DFT results

Crystal & Symmetry & Theory & Permittivity at 633 nm (ε1) & Permittivity at 633 nm (ε2) \\
\hline
ordered Hf0.25Ti0.75P & P3m1 & r2SCAN meta-GGA & -1.7 & 18 \\
Au2InSb & P-6m2 & r2SCAN meta-GGA & -17 & 34 \\
Ta2ReBe2 & P4/mbm & r2SCAN meta-GGA & 8.5 & 25 \\
La3Se2S & Immm & r2SCAN+rVV10 & -1.9 & 2.2 \\
ScPt2Zn3 & P6/mmm & r2SCAN meta-GGA & -5.8 & 7.7 \\
MgGa3 & Pm-3m & r2SCAN meta-GGA & -47 & 18 \\
SrNiIrB2 & I-4m2 & r2SCAN meta-GGA & 1.6 & 15 \\
Sc3Cu2Ga3 & Cmcm & r2SCAN meta-GGA & -3.4 & 14 \\
SrHf3As4 & P63/mmc & r2SCAN meta-GGA & 8.5 & 9.3 \\
Mg2Pd3Pt & Cmmm & r2SCAN meta-GGA & -6.3 & 20 \\
ZrRu6P4 & P-6m2 & r2SCAN meta-GGA & 9.6 & 26 \\
ReGe2 & C2/m & r2SCAN meta-GGA & 14 & 13 \\